First-principles data

Task: estimate the M06-SX result for Hf<sub>2</sub>Si (I4/mcm) (under uniaxial strain of +2% in the [110] direction).
Answer: cell volume per atom 19 Å³/atom

Q: What does SOGGA give for LiB (P6<sub>3</sub>/mmc)?
A: The cell volume per atom is 11 Å³/atom.

Task: estimate the r2SCAN meta-GGA result for SrMg<sub>2</sub>Bi<sub>2</sub> (I4/mmm) (under biaxial strain of -2% in the (001) plane).
Answer: lowest zone-center optical phonon frequency (negative if imaginary) 57.37 cm⁻¹

Task: estimate the MACE-MPA-0 (machine-learned potential) result for Al2In2BiAsSb2 (Fmm2).
Answer: cell volume per atom 32 Å³/atom

Task: estimate the DFT (PBEsol) result for SnSi<sub>2</sub>Ge<sub>3</sub> (I-4m2).
Answer: polycrystalline shear modulus in the Voigt-Reuss-Hill approximation 46.21 GPa, E<sub>Hill</sub> 113.6 GPa, stiffness matrix element C11 139.3 GPa, stiffness matrix element C12 22.62 GPa, stiffness matrix element C13 46.96 GPa and stiffness matrix element C33 116.4 GPa

Q: What does HSE06 hybrid DFT give for ordered W<sub>0.25</sub>Mo<sub>0.75</sub>S<sub>1.5</sub>Te<sub>0.5</sub> (P3m1)?
A: The calculated band gap E<sub>g</sub> is 0.8 eV.

Task: estimate the DFT (PBEsol) result for ordered ZrTaSi<sub>0.5</sub>Ge<sub>0.5</sub> (Imma) (under biaxial strain of +1% in the (001) plane).
Answer: lowest zone-center optical phonon frequency (negative if imaginary) 60.88 cm⁻¹

Task: estimate the PET-OMAD-S (machine-learned potential) result for V<sub>2</sub>Sn (I4/mmm).
Answer: formation enthalpy -0.1 eV atom⁻¹

Task: estimate the r2SCAN+rVV10 result for TiTa<sub>2</sub>Ru (Immm).
Answer: cell volume per atom 16 Å³/atom

Task: estimate the SevenNet-l3i5+D3(BJ) (machine-learned potential) result for Sb2SnSe5 (P1) (-2.4% biaxial strain in the (001) plane).
Answer: cell volume per atom 30 Å³/atom

Q: What does HSE06 hybrid DFT give for Zr<sub>2</sub>NbVN<sub>4</sub> (Pmm2)?
A: The formation enthalpy is -1.4 eV atom⁻¹.

Task: estimate the r2SCAN meta-GGA result for BeHgS2 (I-42d).
Answer: CBM effective mass 0.24 mₑ

Task: estimate the DFT (PBEsol) result for Ni5Sn (Cmmm).
Answer: longitudinal wave velocity of the polycrystalline aggregate 5.558 km s⁻¹, v<sub>t</sub> (polycrystal) 2.757 km s⁻¹ and θ<sub>D</sub>^el 405.4 K

Task: estimate the MACE-MPA-0 (machine-learned potential) result for SrAlGaB<sub>2</sub>O<sub>7</sub> (R3) (under biaxial strain of +3% in the (0001) plane) (remark: without LO-TO splitting).
Answer: highest optical phonon frequency at Γ 1189 cm⁻¹

Q: What does r2SCAN meta-GGA give for MgYZn4 (P6/mmm)?
A: The formation enthalpy is -0.3 eV atom⁻¹.

Task: estimate the DFT-LDA result for Ti2VNi (P4/mmm).
Answer: density of electronic states g(E) within roughly 0.2 eV on either side of the Fermi level 1.106 states/eV per atom and Fermi velocity averaged over the Fermi surface 3.027 10⁵ m/s

Task: estimate the WC result for Cr3Si-type Mo<sub>3</sub>Al.
Answer: density of electronic states g(E) within roughly 0.2 eV on either side of the Fermi level 0.460 states/eV per atom

Q: What does TASK give for CsZnBiF6 (P312) (-1% biaxial strain in the (10-10) plane)?
A: The calculated band gap E<sub>g</sub> is 6.4 eV.

Q: What does DFT (PBEsol) give for Ti<sub>5</sub>Fe (P4/mmm)?
A: The formation enthalpy is -0.1 eV atom⁻¹.

Q: What does DFT-LDA give for α-MgH2 (P42/mnm) (at 3 GPa)?
A: The calculated minimum direct energy gap is 4.519 eV.

Q: What does DFT-LDA give for HfZrTiO<sub>6</sub> (P3m1) (remark: doubtful)?
A: The CBM effective mass is 2.47 mₑ.

Task: estimate the HSE06 hybrid DFT result for ordered CdS<sub>0.2</sub>Se<sub>0.6</sub>Te<sub>0.2</sub> (R3m) (+2.4% [11-20] uniaxial strain, lateral dimensions fixed).
Answer: calculated minimum direct energy gap 0.738 eV, elastic strain energy 3.892 meV per atom and uniaxial stress (tension positive) 1.739 GPa

Q: What does PET-OMAD-S (machine-learned potential) give for CaMg<sub>2</sub>ZnBi<sub>2</sub>N<sub>6</sub> (P1)?
A: The cell volume per atom is 15 Å³/atom.

Q: What does Stillinger-Weber (force field) give for ordered HgSe<sub>0.8</sub>Te<sub>0.2</sub> (R3m) (+2.4% [0001] uniaxial strain, lateral dimensions fixed) (remark: without LO-TO splitting)?
A: The highest optical phonon frequency at Γ is 208 cm⁻¹.